DFT results

rev-vdW-DF2 predicts that the elementary step WBr5* + SiH3* → WBr4* + SiH3Br* on Si-terminated tetragonal WSi2(112) (remark: further bonds break past the saddle) has a breaking W-Br bond distance at the TS of 3.35 Å, a dTS(Br-Si), forming bond of 3.49 Å, a rigid-slab imaginary frequency at the first-order saddle point, given as a positive number of 38 cm^-1, a q_ads(TS), net Bader charge of -1.75 e and a ΔE_ZPE‡ for the forward reaction of -0.01 eV.